DFT results

formula	system	theory	remark	result
amorphous Al2O3 surface with an OH density of 7.2 nm⁻²	methoxo(methyl)bis(methylcyclopentadienyl)hafnium adsorbed, 2.22 nm² of surface per supercell	r2SCAN+rVV10	not checked against measurements; includes a rearrangement of the surface; one patch of a glass that a learned potential made; the slab has a lower form	molecular adsorption energy (negative if bound) -1.46 eV
(0001) face of ruthenium with 25% of its hcp hollows filled by oxygen in a 2×2 superstructure	N atom (in H3N2; bonded to 2 H and N, and to Ru of the surface) of the adsorbed product of the step N2H4 → NHNH2* + H* (N2H4 dissociates at a bond to H), at a coverage of 0.99/nm²	r2SCAN on r2SCAN+rVV10 geometries	the product may have lower forms	Bader charge of N (ground state) -0.81 e; Bader charge of N (with the core hole, counting its charge) -0.96 e; adsorbate's gain of Bader electrons with the core hole (which overstates the charge transfer) 0.58